Simulation summary

Cd$_{2}$BaSb$_{2}$ in P$\bar{3}$m1 was studied in DFT (PBE), where its density of states N(E) averaged over approximately E$_{F}$ ± 0.4 eV equals 0.048 states/eV per atom.
Within DFT (PBE), a two-dimensional crystal of TaHfSe$_{2}$Te$_{2}$ in Pm (1 ML) (remark: doubtful) is found to have a density of states N(E) averaged over approximately E$_{F}$ ± 0.2 eV of 0.498 states/eV per atom.
A (001)-oriented surface of FeLiO$_{2}$ in I4$_{1}$/amd (4.1 Å slab) was studied in rigid-ion Morse (force field), where its surface energy σ equals 2.2 J/m².
Within r2SCAN meta-GGA, Co on the Cd site in CdPd$_{5}$Se in P4/mmm (1-in-4 replacement) is found to have a density of states N(E) averaged over approximately E$_{F}$ ± 0.4 eV of 0.468 states/eV per atom, a spin polarisation of the electronic states near the Fermi level of -21.25 %, a total magnetization of the cell of 3.145 Bohr magnetons and a largest local spin magnetic moment μ$_{spin}$ of 2.458 Bohr magnetons.